Formula; Space group; Functional; Result
Lu5Pd2Sb; I4/mcm; DFT-r2SCAN; "Lu 5d contribution to N(E_F) in states per eV per Lu atom 0.52; Lu 4f contribution to N(E_F) in states per eV per Lu atom 0.001; Pd 4d contribution to N(E_F) in states per eV per Pd atom 0.089; Sb 5s contribution to N(E_F) in states per eV per Sb atom 0.017; Sb 5p contribution to N(E_F) in states per eV per Sb atom 0.093"
Ba₂ZrOSe₃; Immm; r2SCAN+rVV10; VB1–VB2 splitting 0.27 eV
UVP; Pnma; DFT-r2SCAN; "magnitude of m_s(U) with SOC 0.93 μ_B; total spin magnetization with SOC 1.18 μB per formula unit"
LiGe₂MoO₆; C2/c; r2SCAN+U; formation energy -2.01 eV atom⁻¹